{"formula": "Y at the Σ3 (110) twist grain boundary in bcc Mo", "case": "one solute atom per 0.84 nm²", "xc": "GGA-PBEsol", "remark": "the same calculation in r2SCAN missed its lab check", "segregation energy from a substitutional site in bulk Mo (negative if bound) (most stable site) [eV]": -0.04}